Computed values

Compound & Symmetry & Case & Theory & Remark & Result \\
\hline
CaRh3Ga2 & P6/mmm & neutral Ca vacancy, Ca-rich & r2SCAN & - & defect formation energy 4.1 eV \\
CsLi2Ba2Pt2 & I4/mmm & - & r2SCAN+rVV10 & the magnetic order is undecided & largest atomic moment 0.11 μB; magnetisation 0.01 T; size of the spin polarisation at Fermi level 1 % \\